compound & space group & system & method & remark & electron affinity (EA) [eV] & expt. \\
\hline
Ga2TeSe & P63mc & sheet, 2 layers & PBE+D3(BJ) & doubtful & 3.86 & - \\
GeSi5 & Imm2 & (100) surface, 3.9 Å film, hydrogen-capped & DFT-PBEsol & - & 2.89 & - \\
Ga2AlSb3 (010) surface & Imm2 & 13.0 Å thin film & DFT-PBEsol & - & 4.13 & - \\
InGaAlAs3 (11-20) surface & P3m1 & 8.2 Å thin film & DFT (LDA) & - & 4.11 & - \\
w-indium mononitride (10-10) surface & - & 6.2 Å thin film & PW91 & - & 4.58 & InN (P63mc): electron affinity = 5.7 eV \\
Bi2ScSbSe2Te4 & Pm & sheet, 2 layers & DFT (LDA) & doubtful & 4.45 & - \\
zinc-blende aluminium nitride (110) surface & - & 6.2 Å thin film & DFT-PBE & - & 3.12 & AlN (P63mc): electron affinity = 1.9 eV \\
LiCa4GaAs4 (010) surface & Cm & 6.4 Å thin film & HSE06@PBE & - & 3.02 & - \\
PbSnO2 & P4/nmm & 2D form, 2 layers thick & PBE0@PBE & - & 1.75 & - \\
ordered PtS0.25Se1.75 & Pm & 2D form, 1-layer & DFT (LDA) & doubtful & 4.63 & - \\
lithium aluminium oxide (001) surface & P41212 & 7.8 Å thin film & HSE06@PBE & - & 2.18 & - \\
indium monoarsenide & - & (110) surface slab, with a thickness of about 11 Å & SCAN & - & 4.18 & - \\
iron(III) oxychloride & Pmmn & 2D form, 3 layers thick & DFT-r2SCAN & not the ground state & 6.43 & - \\
anatase-type SnO2 & I41/amd & (110) surface, 5.7 Å film & HSE06@PBE & - & 4.99 & SnO2 (P42/mnm): electron affinity = 5 eV \\
Ga3P2As & I-4m2 & (100) surface, 3.9 Å film & SCAN & - & 3.55 & - \\
chalcopyrite silver indium disulfide (110) surface & - & 8.2 Å thin film & DFT-PBEsol & - & 4.62 & - \\
ordered CdSe0.5Te0.5 (11-20) surface & P3m1 & 6.8 Å thin film & DFT-r2SCAN & - & 3.85 & - \\
In3GaTe2Se2 & C2 & (100) surface, 8.2 Å film & DFT-HSE06 & - & 4.36 & - \\
ordered Ga0.25Al0.75P0.25Sb0.75 (010) surface & Cm & 4.2 Å thin film & DFT-HSE06 & - & 3.52 & - \\
ordered W0.5Mo0.5Te2 & C2/m & 2D form, 1-layer & HSE06@PBE & - & 3.26 & - \\
ordered Cd0.5Hg0.5S (11-20) surface & R3m & 4.1 Å thin film & HSE06@PBE & - & 3.83 & - \\
Al2Ga4Se5S & - & 2D form & DFT-PBE & doubtful & 3.66 & - \\
CdCl2-type manganous chloride & - & 2D form, 1-layer & rev-vdW-DF2 & not the ground state & 4.89 & - \\
ordered GaP0.5As0.5 (100) surface & P-4m2 & 5.9 Å thin film & DFT-PBEsol & - & 4.97 & - \\